DFT results

Crystal	System	Theory	Remark	Result
H/Si(001)-(2×1), H-covered everywhere but the reaction site	reaction SiH3Cl(g) → SiH2Cl* + H* (dissociative adsorption) at the two atoms of one dimer (bare Si and bare Si), periodic surface cell, 2.36 nm²	transition-state theory on HSE06-D3(BJ)//r2SCAN+rVV10 with a ωB97M-V cluster correction	r2SCAN+rVV10 missed its lab check on barriers	log10[k(800 °C)/s⁻¹], starting from the adsorbed state 11.5; log10[k(1000 °C)/s⁻¹], starting from the adsorbed state 11.6
OH-covered SiO2 (0001) surface (α-quartz model) with 9.7 silanediol-type hydroxyls per nm², counted as OH	etch step (*O)2Si(OH)2 + HF(g) + H2O(g) → (*O)SiF(OH)2 + *OH + H2O(g) (HF breaking the Si-O back bond, with H2O as the proton's relay), 1.44 nm^2 surface supercell	transition-state theory on rev-vdW-DF2//r2SCAN+rVV10	r2SCAN+rVV10 missed its lab check on barriers; the products lie above the transition state	log10 of the kinetic constant in s⁻¹ for the adsorbed molecule passing over the barrier at 25 °C -15.2; log10 of the kinetic constant in s⁻¹ for the adsorbed molecule passing over the barrier at 250 °C -3.9; log10 of the kinetic constant in s⁻¹ for the adsorbed molecule passing over the barrier at 600 °C 2.1
otherwise clean Si(001)-2×1, with its top layer of Ge	reaction SiH2* → SiH* + H* (decomposition of an adsorbed fragment; the group's H moves to a surface Ge atom that is two bonds from its site) bridging the two atoms of one dimer (Ge and Ge), 2.36 nm² cell	transition-state theory on RPBE//r2SCAN+rVV10	r2SCAN+rVV10 missed its lab check on barriers; the path was followed in a higher electronic state	log10 of the rate constant in s⁻¹ at 400 °C 3.6; log10 of the rate constant in s⁻¹ at 600 °C 5.7; log10 of the rate constant in s⁻¹ at 800 °C 7.1; log10 of the rate constant in s⁻¹ at 1000 °C 8.0